{"formula": "a layer of atomic N on the Mo(100) surface", "case": "10.1 N atoms/nm²", "xc": "RPBE on rescaled rev-vdW-DF2 geometries", "remark": "the same calculation in rev-vdW-DF2 missed its lab check on pure metals", "mean adsorption energy per N atom (N taken from gaseous NH3 minus 3/2 H2, negative if exothermic) [eV]": -0.64}
{"formula": "N-atom adlayer on Al₃Ti(110) (Al-terminated)", "case": "5.7 × 10¹⁴ N atoms/cm²", "xc": "RPBE on rescaled rev-vdW-DF2 geometries", "remark": "the same calculation in rev-vdW-DF2 missed its lab check on pure metals", "mean adsorption energy per N atom (N taken from gaseous NH3 minus 3/2 H2, negative if exothermic) [eV]": 0.02}
{"formula": "atomic N overlayer on CoSi(100) with mixed Co/Si termination", "case": "10.3 × 10¹⁴ N atoms/cm²", "xc": "r2SCAN+rVV10 on rescaled rev-vdW-DF2 geometries", "remark": "the same calculation in rev-vdW-DF2 missed its lab check on pure metals; the slab may have a lower magnetic state; the clean slab may be magnetic; metastable, as a structure with another adatom moved lies over 1 eV lower", "mean adsorption energy per N atom (N taken from gaseous NH3 minus 3/2 H2, negative if exothermic) [eV]": 1.17}
{"formula": "atomic N overlayer on NiAl(110) with mixed Al/Ni termination", "case": "5.7 × 10¹⁴ N atoms/cm²", "xc": "rev-vdW-DF2", "remark": "this method missed its lab check on pure metals", "mean adsorption energy per N atom (N taken from gaseous NH3 minus 3/2 H2, negative if exothermic) [eV]": 0.66}